Simulation summary

Pd<sub>2</sub>Te<sub>2</sub>Se (P2<sub>1</sub>/m) | DFT (r2SCAN) | stiffness coefficient c<sub>46</sub> -6.8 GPa
lanthanum zirconium sulfide La<sub>5</sub>Zr<sub>2</sub>S<sub>12</sub> (C2/m) | r2SCAN+rVV10 | ρλ along the worst axis 165 ×10⁻¹⁶ Ω m²
cadmium tin bromide Cd<sub>3</sub>SnBr<sub>8</sub> (R-3m) | r2SCAN+rVV10 | electron band mass 0.35 mₑ
(ClO<sub>2</sub>)BF<sub>4</sub> (Cc) | r2SCAN+rVV10 | stiffness coefficient c<sub>11</sub> 35.5 GPa | stiffness coefficient c<sub>12</sub> 7.4 GPa | stiffness coefficient c<sub>13</sub> 22.1 GPa | stiffness coefficient c<sub>22</sub> 28.7 GPa | stiffness coefficient c<sub>23</sub> 10.5 GPa | stiffness coefficient c<sub>33</sub> 40.2 GPa
Pd<sub>6</sub>AgAl intermetallic (P4/mmm) | DFT (r2SCAN) | volume-normalized absorption cross section of a small nanosphere in water (400–700 nm) 20 μm²/μm³ | volume-normalized absorption cross section of a small nanosphere in water (700–1350 nm) 4.7 μm²/μm³
cobalt niobium oxide Co<sub>3</sub>NbO<sub>8</sub> (Cc) | r2SCAN+U | electron band mass 7.10 mₑ
Zr<sub>2</sub>Ni<sub>7</sub> intermetallic (C2/m) | DFT (r2SCAN) | magnetic moment 0.00 μB/atom
Sr<sub>2</sub>Ir<sub>3</sub>PtSn<sub>4</sub> intermetallic (P-4m2) | DFT (r2SCAN) | main component V<sub>zz</sub> of the EFG tensor at Sr 2.46 ×10²¹ V/m² | asymmetry parameter η of the Sr EFG tensor 0.27 | size of the Sr NMR quadrupolar coupling C<sub>Q</sub> 18.2 MHz | position of the highest-frequency peak in the strontium NQR spectrum 3.01 MHz
Sc<sub>4</sub>Pt<sub>2</sub>CuAu intermetallic (R-3m) | DFT (r2SCAN) | average Bader volume of Sc 10.6 Å^3 | average Bader volume of Pt 28.1 Å^3 | average Bader volume of Cu 19.0 Å^3 | average Bader volume of Au 25.9 Å^3
SrCrTeO<sub>6</sub> (P312) | r2SCAN shifted to the HSE06 gap | direct absorption onset at α = 1 μm⁻¹ 2.93 eV | calculated excess of the optical onset over the energy gap 0.01 eV | direct absorption onset at α = 10 μm⁻¹ 4.33 eV | optical absorption coefficient for vertical transitions at a wavelength of 589 nm 0.00 per μm | limiting efficiency of a 0.5-micrometre-thick solar cell based on the direct absorption spectrum 3.7 %
Lu<sub>3</sub>Co intermetallic (Pnma) | DFT (r2SCAN) | mean Bader charge on lutetium atoms 0.84 e | mean Bader charge on cobalt atoms -2.53 e
rubidium nickel plutonium oxide Rb<sub>3</sub>NiPu<sub>2</sub>O<sub>9</sub> (P-3m1) | r2SCAN+U | first-neighbor distance r(Pu–O) 1.98 Å | first-neighbor distance r(Ni–O) 2.15 Å | first-neighbor distance r(Rb–O) 2.92 Å
Mg3IrBi (No. 51) | DFT (r2SCAN) | calculated bandgap 0.00 eV
scandium arsenide ScAs (P6<sub>3</sub>/mmc) | DFT (r2SCAN) | average Bader volume of Sc 11.2 Å^3 | average Bader volume of As 31.1 Å^3
TlCrO<sub>4</sub>F (C2/m) | DFT (r2SCAN) | 2p-projected electron count per O site in the occupied bands 4.7 | occupied O 2p band center relative to the valence band maximum -1.92 eV | 2p-projected electron count per F site in the occupied bands 5.6 | occupied F 2p band center relative to the valence band maximum -2.17 eV
CaLa<sub>2</sub>MgCo intermetallic (P4/mmm) | DFT (r2SCAN) | stiffness coefficient c<sub>11</sub> 71.7 GPa | stiffness coefficient c<sub>12</sub> 22.6 GPa | stiffness coefficient c<sub>13</sub> 22.1 GPa | stiffness coefficient c<sub>33</sub> 62.2 GPa | stiffness coefficient c<sub>44</sub> 18.0 GPa | stiffness coefficient c<sub>66</sub> 16.1 GPa
Co4Al3Ge (Pmmm) | DFT (r2SCAN) | maximum spin moment within an atomic sphere 0.78 Bohr magnetons
cesium chromium oxide Cs<sub>2</sub>Cr<sub>4</sub>O<sub>13</sub> (P2<sub>1</sub>/c) | r2SCAN shifted to the HSE06 gap | refractive index n (λ → ∞) 1.94 | optical dielectric constant 3.76 | RI at 589 nm 2.02 | birefringence in the long-wavelength limit 0.045 | refractive-index anisotropy at 589 nm 0.048 | reciprocal dispersive power 16
LaNiRhGaSn (P4/nmm) | DFT (r2SCAN) | DOS(E<sub>F</sub>) (with SOC) 0.67 per eV per atom
Ni<sub>2</sub>Co(PO<sub>4</sub>)<sub>2</sub> (P2<sub>1</sub>) | r2SCAN+U | magnetic moment 0.00 μB/atom
calcium silver tantalum oxide Ca<sub>2</sub>AgTaO<sub>6</sub> (P2<sub>1</sub>/m) | DFT (r2SCAN) | ΔE<sub>f</sub> -2.50 eV/atom
rubidium nickel arsenide Rb<sub>4</sub>NiAs<sub>2</sub> (R-3m) | r2SCAN+rVV10 | effective mass of electrons in the (001) plane 2.7 mₑ | electron effective mass along [001] 2.6 mₑ
SrZn intermetallic (Cmcm) | DFT (r2SCAN) | mean Bader charge on strontium atoms 1.23 e | mean Bader charge on zinc atoms -1.23 e
scandium cobalt germanide ScCoGe<sub>2</sub> (Pbam) | DFT (r2SCAN) | 4p-projected electron count per Ge site in the occupied bands 2.9 | centre of gravity of the occupied Ge 4p states with respect to the Fermi energy -3.58 eV
VRu2Zn (Fm-3m) | DFT (r2SCAN) | mean Bader charge on vanadium atoms 1.19 e | mean Bader charge on ruthenium atoms -0.71 e | mean Bader charge on zinc atoms 0.24 e
MgZrRh intermetallic (P4/nmm) | DFT (r2SCAN) | 4d-projected electron count per Zr site in the occupied bands 3.1 | centre of gravity of the occupied Zr 4d states with respect to the Fermi energy -1.90 eV | 4d-projected electron count per Rh site in the occupied bands 8.6 | centre of gravity of the occupied Rh 4d states with respect to the Fermi energy -2.69 eV
MnIr<sub>2</sub>Al<sub>8</sub> intermetallic (Immm) | DFT (r2SCAN) | mean Bader charge on manganese atoms -0.98 e | mean Bader charge on iridium atoms -5.20 e | mean Bader charge on aluminum atoms 1.42 e
ordered Y<sub>2</sub>BiSb<sub>0.5</sub>As<sub>0.5</sub> (P2/m) | r2SCAN+rVV10 | reflectance at a wavelength of 450 nm 38 % | reflectance at a wavelength of 550 nm 37 % | reflectance at a wavelength of 633 nm 38 % | reflectance at a wavelength of 650 nm 39 %
hafnium zirconium nickel antimonide Hf<sub>2</sub>ZrNi<sub>4</sub>Sb<sub>4</sub> (I-42m) | DFT (r2SCAN) | ΔE<sub>f</sub> -0.69 eV/atom
HoCu4Cd (No. 216) | DFT (r2SCAN) | 5d-projected electron count per Ho site in the occupied bands 2.7 | centre of gravity of the occupied Ho 5d states with respect to the Fermi energy -2.74 eV | 3d-projected electron count per Cu site in the occupied bands 9.8 | centre of gravity of the occupied Cu 3d states with respect to the Fermi energy -3.12 eV | 4d-projected electron count per Cd site in the occupied bands 9.9 | centre of gravity of the occupied Cd 4d states with respect to the Fermi energy -9.19 eV
Ni<sub>3</sub>Ga intermetallic (I4/mmm) | DFT (r2SCAN) | reflectance at a wavelength of 450 nm 57 % | reflectance at a wavelength of 550 nm 65 % | reflectance at a wavelength of 633 nm 68 % | reflectance at a wavelength of 650 nm 68 %
hafnium titanium silver nitride Hf<sub>2</sub>TiAgN (P4/mmm) | DFT (r2SCAN) | mean Bader charge on hafnium atoms 1.44 e | mean Bader charge on titanium atoms 1.15 e | mean Bader charge on silver atoms -1.89 e | mean Bader charge on nitrogen atoms -2.13 e